Simulation summary

monoclinic BaCrSeO₆ [C2] by r2SCAN and HSE06 -> optical permittivity ε_opt 3.86, ionic permittivity 8.73, refractive index 1.96, birefringence 0.315, normal-incidence reflectivity from ε∞ 0.106, electronic polarisability 14.4 Å³ per formula unit
tetragonal Hg₄Te₂SeS [I4̄2m], mobile electrons by r2SCAN+SOC (remark: The undoped crystal's own electrons and holes change the coefficient by 10 μV/K or more up to 10¹⁸ per cm³ at 300 K, up to 10¹⁹ at 600 K and up to 10¹⁹ at 900 K, and the second set's often at heavier doping and lower temperature too. Those values hang on the gap, and on giving electrons and holes the same relaxation time. r2SCAN usually makes a gap too narrow. HSE06 gives these bands no gap) -> Seebeck coefficient α for a doping density of 1e+18/cm³ at 900 K -42 μV/K, Seebeck coefficient α for a doping density of 1e+19/cm³ at 900 K -64 μV/K, Seebeck coefficient α for a doping density of 1e+20/cm³ at 900 K -82 μV/K